First-principles data

[DFT-PBEsol] InLaO (P4/nmm, No. 129) (remark: doubtful): mean density of states in a window of roughly ±0.2 eV centred on E_F = 0.482 states/eV per atom
[DFT-HSE06] SrAl2SiSn (P3m1, No. 156): lowest zone-center optical phonon frequency (negative if imaginary) = 58.03 cm^-1
[DFT-HSE06] La2GaSe (R-3m): enthalpy of formation = -1.38 eV per atom
[optB88-vdW] Cd4SeSPo2 (I-4): lowest zone-center optical phonon frequency (negative if imaginary) = 26.82 cm^-1